First-principles data

Formula; Symmetry; Case; Method; Remark; Electron affinity χ [eV]; lab value
NaAuSe2(010) surface; No. 14; film thickness 16.7 Å; vdW-DF-cx; -; 4.51; -
Ba3Sc2Bi4(110) surface; No. 12; film thickness 13.8 Å; HSEsol; doubtful: the k-mesh, or the interpolation on it, may be too coarse; 2.77; -
BNbO4(110) surface; No. 216; film thickness 13.4 Å; vdW-DF2; -; 5.40; -
BaGeAs2(110) surface; No. 122; film thickness 13.2 Å; r2SCAN+D3(BJ)-ATM; -; 3.11; -
In2HfCl2Br4(001) surface; No. 12; film thickness 11.9 Å; optB88-vdW; -; 3.86; -
FrZnAs; P-6m2; (11-20) surface, 10.6 Å film; MS0; -; 2.12; -
In3Ga2PSb4; Imm2; (100) surface, 4.4 Å film; HSE06; -; 3.72; -
γ-CuI(110) surface; -; film thickness 10.5 Å; r2SCAN; -; 2.79; CuI (F-43m): electron affinity = 3 eV
ordered Cd0.25Zn0.75S(11-20) surface; No. 160; film thickness 7.7 Å; LDA; -; 4.07; -
Cd4ZnSSe4(11-20) surface; No. 160; film thickness 8.4 Å; HSE06; -; 3.96; -
Sc2InAl2N5; Imm2; (010) surface, 8.8 Å film; r2SCAN; -; 2.32; -
KAuSe; Cmcm; (010) surface, 8.1 Å film; HSEsol; -; 2.18; -
ordered AlAs0.2Sb0.8(100) surface; No. 44; film thickness 6.4 Å; r2SCAN+rVV10; -; 4.94; -
ordered PtSe1.5Te0.5; No. 12; two-dimensional (2D) nanosheet, number of layers: 3; r2SCAN; -; 4.68; -
rutile SnO2(101) surface; No. 136; film thickness 5.3 Å; HSE12; -; 5.89; SnO2 (P42/mnm): electron affinity = 4.8 eV
PtBiS(001) surface; No. 198; film thickness 6.3 Å; HSEsol+SOC; -; 4.44; -
ZrS2Br2; -; two-dimensional (2D) nanosheet; r2SCAN+D3(BJ); -; 4.54; -
α-SnO; No. 129; two-dimensional (2D) nanosheet, number of layers: 3; rev-vdW-DF2; -; 3.82; SnO (P4/nmm): electron affinity = 3.8 eV (printed film about 4 nm thick, UPS)
BaCaSn(010) surface; No. 62; film thickness 7.9 Å; r2SCAN+SOC; -; 2.87; -
rhombohedral SrUO4(11-20) surface; -; film thickness 7.8 Å; PBEsol; -; 2.85; -
WMoS3Se; -; two-dimensional (2D) nanosheet; BLYP; doubtful; 4.04; -
AlB3N2P2; No. 8; two-dimensional (2D) nanosheet, layer count 1; HSE06+D3; doubtful; 3.27; -
BiSeBr; -; two-dimensional (2D) nanosheet; PBEsol; doubtful; 4.63; -
HgGeSe; P3m1; (11-20) surface, 5.9 Å film; MS0; -; 3.77; -